Compound; Space group; System; measured; Functional; Remark; Result
rhombohedral Cu3NbS3Se; R3m, No. 160; -; -; HSE06 hybrid DFT; -; "calculated max. energy gap near EF 2.471 eV; calculated E_LUMO − E_HOMO 2.471 eV"
YZnPS; -; neutral Zn vacancy defect (VZn) in a sheet, 32-site supercell; -; HSE06 hybrid DFT; -; "calculated max. energy gap near EF 1.690 eV; calculated E_LUMO − E_HOMO 0.000 eV"
monoclinic CdHg4As2I4; P21, No. 4; neutral As-on-Hg antisite (AsHg) (site 3 of 4), 44-site supercell; -; DFT-LDA; -; "calculated max. energy gap near EF 0.595 eV; calculated E_LUMO − E_HOMO 0.000 eV"
Cd2HgS2Se; I-4m2; Te substituting for S, 1 in 10; -; TPSS; -; "calculated max. energy gap near EF 0.446 eV; calculated E_LUMO − E_HOMO 0.446 eV"
trigonal Cd5ZnS4Se2; P3m1, No. 156; neutral Zn-on-Se antisite (ZnSe) (site 1 of 2), 36-site supercell; -; HSE06 hybrid DFT; -; "calculated max. energy gap near EF 1.104 eV; calculated E_LUMO − E_HOMO 1.104 eV"
KAgCl3; C2/c; -; -; HSE06 hybrid DFT; -; "calculated max. energy gap near EF 3.287 eV; calculated E_LUMO − E_HOMO 0.000 eV"
orthorhombic ScAlTiO5; Cmc21, No. 36; P dopant on an O site (PO) (site 1 of 5), 1 out of 30; -; DD-RSH-CAM; -; "calculated max. energy gap near EF 3.102 eV; calculated E_LUMO − E_HOMO 3.102 eV; net spin magnetic moment per cell 1 μB; maximum site-projected spin moment 0.572 μB"
LuVO4; C2/c; -; LuVO4 (I41/amd): band gap = 3.8 eV (single crystal); AM05; -; "calculated max. energy gap near EF 2.678 eV; calculated E_LUMO − E_HOMO 2.678 eV"
wolframite InNbO4; -; -; -; B3PW91; -; "calculated max. energy gap near EF 5.094 eV; calculated E_LUMO − E_HOMO 5.094 eV"
tetragonal CsK2RhO2; I4/mmm, No. 139; neutral K vacancy defect (VK), 30-site supercell; -; HSE06 hybrid DFT; -; "calculated max. energy gap near EF 2.538 eV; calculated E_LUMO − E_HOMO 0.000 eV; net spin magnetic moment per cell 11 μB; maximum site-projected spin moment 1.256 μB"
orthorhombic Be2PN3; Cmc21, No. 36; Sn dopant on a P site (SnP), 1 out of 6; -; HSE06 hybrid DFT; doubtful: the run may have ended in a false, metastable or unconverged electronic or spin state; "calculated max. energy gap near EF 5.529 eV; net spin magnetic moment per cell 0.001 μB; maximum site-projected spin moment 0.002 μB"
orthorhombic SnAl4O7; Pmn21, No. 31; Bi dopant on a Sn site (BiSn), 1 out of 4; -; PBE0; -; "calculated max. energy gap near EF 2.320 eV; calculated E_LUMO − E_HOMO 2.198 eV; net spin magnetic moment per cell 1 μB"